Q: What does rev-vdW-DF2 give for RuO* on N-precovered Ru(0001), 5.9 N nm⁻² (slab cell with a surface area of 1.02 nm²)?
A: The shortest bond from adsorbate Ru to surface Ru is 2.69 Å and the Ru-O bond length within the adsorbate is 1.68 Å.

Q: What does r2SCAN meta-GGA give for an In atom (bonded to 5 O at 2.07 to 2.21 Å) in amorphous In-Ga-Zn-O (In:Ga:Zn = 10:1:1) (pristine structure from quench run 1) (remark: such values missed their lab check, which had only other elements; a learned potential made the glass; the sign means little, as η is near 1)?
A: The quadrupole coupling C_Q of ¹¹⁵In is 197 MHz and the field-gradient asymmetry η is 0.93.

Task: estimate the PBEsol + Boltzmann transport with a constant mean free path result for GaPt₅P (P4/mmm) (r2SCAN-optimized geometry) (remark: the same calculation in r2SCAN missed its lab check; the lattice has imaginary phonons at 295 K in one or more functionals; a component's sign depends on the scattering that is assumed).
Answer: ordinary weak-field Hall coefficient at 295 K (negative if electron-like) (field along a) -3.99 ×10⁻¹⁰ m³/C, ordinary weak-field Hall coefficient at 295 K (negative if electron-like) (field along c) 20.7 ×10⁻¹⁰ m³/C and ordinary weak-field Hall coefficient at 295 K (negative if electron-like) (averaged over directions) 4.24 ×10⁻¹⁰ m³/C

Task: estimate the r²SCAN-D4/SMD//B3LYP-D4 with no outer waters result for the aqueous equilibrium [CoF3(H2O)2]⁻ + F⁻ ⇌ [CoF4]²⁻ + 2 H2O (remark: the same calculation in ωB97M-V/SMD missed its lab check; the method's mean absolute error on like measurements is 8.8 log units).
Answer: log10 of the binding constant at 25 °C 10.5

Task: estimate the LAK on r²SCAN geometries result for an O atom (bonded to 1 In and 3 Zn; 3.61 Å from the defect) at an O vacancy (charge 0; the missing O was bonded to 2 In and 2 Zn; nearest metals In at 2.0 Å, Zn at 2.0 Å, Zn at 2.1 Å, In at 2.4 Å and Zn at 3.4 Å) in amorphous indium zinc oxide with an atomic In:Zn ratio of 1:2 (remark: such values missed their lab check; a learned potential made the glass; it may ionize in a larger cell).
Answer: quadrupole coupling C_Q of ¹⁷O 2.67 MHz

Q: What does GGA-PBEsol give for polar orthorhombic (Pca21) ZrO2 with Ce on 25% of the cation sites (stress-free, one quasi-random Zr24Ce8O64 cell) (remark: the polar phase is strongly distorted)?
A: The lattice constant a is 5.303 Å, the lattice constant b is 5.161 Å and the lattice constant c is 5.184 Å.

Task: estimate the r²SCAN-D4//ωB97X-D3(BJ) result for the gas-phase dissociative electron attachment e⁻ + Ni(CO)2(CNMe) → Ni(CO)2⁻ + CNMe (CNMe: methyl isocyanide) (remark: not checked against measurements; the double hybrid and the other functionals disagree).
Answer: thermochemical threshold energy at 0 K 1.07 eV

Task: estimate the HSE06 on r²SCAN geometries result for a Zn atom (bonded to 4 O; to 5 O without the defect; 2.41 Å from the defect) at an O vacancy (charge +2; the missing O was bonded to 4 Zn; nearest metals Zn at 2.0 Å, Zn at 2.4 Å, Zn at 2.4 Å, Zn at 2.5 Å and Zn at 3.2 Å) in amorphous indium zinc oxide with an atomic In:Zn ratio of 1:5 (remark: such values missed their lab check; a learned potential made the glass; includes a lasting rearrangement of the glass).
Answer: quadrupole coupling C_Q of ⁶⁷Zn 23.0 MHz

Q: What does HSE06 hybrid DFT give for an O vacancy (charge +1; the missing O was bonded to 2 In and 2 Zn; nearest metals In at 2.0 Å, Zn at 2.2 Å, Zn at 2.6 Å, In at 3.2 Å and In at 3.5 Å) in amorphous In-Ga-Zn-O (In:Ga:Zn = 4:2:3) (remark: not checked against measurements; a learned potential made the glass; it may ionize in a larger cell)?
A: The energy relative to the mean of the two neighbouring charge states (positive if this form is never stable) is 0.82 eV.

Task: estimate the r²SCAN+rVV10 result for t-phase ZrO₂ (P42/nmc) with 3.12% Ca (cation-site basis) and 1.56% compensating O vacancies (O-site basis) (in-plane lattice fixed to the polar phase's (111) plane at -2% biaxial strain, most stable orientation of this phase, one Zr₃₁CaO₆₃ special quasirandom structure) (remark: not checked against measurements).
Answer: mean optical permittivity 5.03

Task: estimate the LC-ωPBE-D3(BJ)/SMD//B3LYP-D4 result for Ga–O bond scission in Ga(OH)₂(H₂O)–OSn(OH)₃ (cluster model of In-, Ga-, Zn- or Sn-based oxides like IGZO or ITO) by HF in water (microsolvated by 3 extra waters, 1 mol/L etchant, metal binds the entering ligand first) (remark: this method missed its lab check; the change with temperature is unreliable; the metal has fewer neighbors than in many solids, so may react far more easily than its film; the metal may hold too few waters; ωB97M-V's barriers on metals are below measured ones; forms with a further bridge, which can be much lower, were left out).
Answer: log10 of the Eyring rate per bond in s⁻¹ (80 °C, 1 mol/L of etchant) 5.3

Q: What does GGA-PBEsol give for the band of the O-H stretch of hydrogen-bonded OH bonded to Hf and Si (one mode per cell) at the reacting site after the step O-H* + HfCl4 → O-HfCl3* + HCl on amorphous SiO₂ with a surface OH density of 4.1 nm⁻² (1.5 nm² per periodic cell) (remark: not checked against measurements; one small patch, and a learned potential made the glass; the product may have lower forms)?
A: The infrared intensity (per cell, field normal to the surface) is 81 km/mol.

Q: What does ωB97M-V//r²SCAN+rVV10 give for tetrakis(tert-butoxo)hafnium adsorbed on a full inhibitor layer of acetylacetone (enol) (bound by Hacac + NH2* → C5H7O2* + NH3; 3.4 per nm²), less one molecule per cell, on amorphous Si3N4 with 4.3 NH2 and 4.3 NH per nm² (1.16 nm² cell) (remark: not checked against measurements; crowded by its periodic images; one patch of a glass that a learned potential made; the slab has a lower form)?
A: The molecular adsorption energy (negative if bound) is -1.55 eV.

Q: What does LAK ΔSCF on r²SCAN geometries give for an O atom (neighbours Zn at 1.95 Å (which has 3 O), Zn at 2.09 Å (3 O), In at 2.15 Å (5 O), In at 2.18 Å (5 O); 2.77 Å from the defect) at an O vacancy holding one H (charge -1; as H on metal; the missing O was bonded to 1 In and 3 Zn; nearest metals Zn at 1.7 Å, In at 2.0 Å, Zn at 2.3 Å, Zn at 3.1 Å and Zn at 3.2 Å) in a-InGaZnO₄ at a low density of 4.75 g/cm³ (remark: not checked against measurements; a learned potential made the glass; it may ionize in a larger cell; metals trap two of the electrons, and in HSE06 such forms are almost never as stable as charge +1; without the cell's charged background, about 0.2 eV higher per unit of positive charge)?
A: The core-level O 1s binding-energy shift (relative to its element's mean in the defect-free film) is 0.18 eV.

Q: What does RPBE//rev-vdW-DF2 give for SiCl(ads) → Cl(ads) + Si(ads) on IrSi(011) (Si termination, cell axes b < a < c) (remark: the saddle is mainly another motion than the bond's breaking)?
A: The activation barrier from the adsorbed reactant is 0.58 eV.

Task: estimate the ωB97M-V//PBE0-D3(BJ) result for the gas-phase reaction SiF3(NEtMe) → SiF3 + NEtMe (remark: not checked against measurements).
Answer: bond dissociation enthalpy at 298 K 444.8 kJ/mol, Gibbs energy of reaction at 298 K and 1 bar 389 kJ/mol, Gibbs energy of reaction at 500 K and 1 bar 351 kJ/mol and Gibbs energy of reaction at 700 K and 1 bar 313 kJ/mol